Calculated properties

rhombohedral antimony [R3̄m] (biaxially strained by +1% in the (0001) plane) was studied in MACE-MPA-0 (machine-learned potential), where its lowest optical phonon frequency at Γ (imaginary shown as negative) equals 119.7 cm^-1.

wurtzite GaN [P63mc] was studied in GFN1-xTB (tight binding), where its lowest optical phonon frequency at Γ (imaginary shown as negative) equals 97.04 cm^-1.

Within MACE-MPA-0 (machine-learned potential), Ba₂SrNb₃O₉ (barium strontium niobium oxide) [P3̄m1] is found to have a lowest optical phonon frequency at Γ (imaginary shown as negative) of 45.68 cm^-1.

InGaAl₄N₆ (indium gallium aluminum nitride) [P3m1] was studied in MACE-MPA-0+D3(BJ) (machine-learned potential), where its lowest optical phonon frequency at Γ (imaginary shown as negative) equals 69.89 cm^-1.

Al₂NP [P3m1] (uniaxially strained by +2.4% along [11̄00]) was studied in DFT (PBEsol) (remark: doubtful: the k-mesh, or the interpolation on it, may be too coarse), where its lowest optical phonon frequency at Γ (imaginary shown as negative) equals 143.9 cm^-1.

Within MACE-MPA-0 (machine-learned potential), intermetallic Pd₃AgCu₂Sn₂ [Pm] is found to have a lowest optical phonon frequency at Γ (imaginary shown as negative) of 53.78 cm^-1.

Within r2SCAN meta-GGA, CdLi₂SiS₄ [I4̄] is found to have a lowest optical phonon frequency at Γ (imaginary shown as negative) of 89.53 cm^-1.

Within DFT-LDA, MgZnO₂ (magnesium zinc oxide) [P3m1] is found to have a lowest optical phonon frequency at Γ (imaginary shown as negative) of 134.4 cm^-1.